First-principles data

r²SCAN run on grain boundary diffusion of Al along the Σ5 (310)[001] symmetric tilt grain boundary in fcc Cu (remark: this method missed its lab check) finished: activation enthalpy of diffusion in the [001] direction, including any defect formation enthalpy = 0.92 eV
LAK on r2SCAN geometries run on amorphous InGaZnO_x (In/Ga/Zn molar ratio 1/3/2), O atom (neighbours Ga at 1.75 Å (which has 3 O), Ga at 1.86 Å (4 O); 2.83 Å from the defect) at an O vacancy holding one H (charge +1; as H on metal; the missing O was bonded to 2 Ga and 1 Zn; nearest metals Ga at 1.9 Å, Zn at 1.9 Å, Ga at 2.4 Å, Ga at 3.7 Å and Zn at 3.9 Å) (remark: such values missed their lab check; a learned potential made the glass) finished: NQCC C_Q for ¹⁷O = -5.54 MHz, η (EFG) = 0.80
transition-state theory on rev-vdW-DF2//r2SCAN+rVV10 run on H/Si(100)-(2×1) at one H per dimer atom, reaction Si-H* + Si2H6 → Si-SiH3* + SiH4, 1.18 nm² cell, gas at 10 Pa (remark: this method missed its lab check on sticking probabilities) finished: log10(r_net / s⁻¹) per site at 150 °C, competing reactions neglected = -20.5, log10(r_net / s⁻¹) per site at 250 °C, competing reactions neglected = -16.4, log10(r_net / s⁻¹) per site at 350 °C, competing reactions neglected = -13.5, log10(r_net / s⁻¹) per site at 450 °C, competing reactions neglected = -11.5
scalar-relativistic r2SCAN run on an isolated pair of neutral Br and La atoms, lowest electronic state found, relative to the separate atoms (remark: not checked against measurements; r2SCAN's free La atom has a configuration that isn't the lowest in CCSD(T)) finished: interatomic potential at 1.8 Å = 8.184 eV, interatomic potential at 2 Å = 0.948 eV, interatomic potential at 2.2 Å = -2.601 eV, interatomic potential at 2.4 Å = -4.203 eV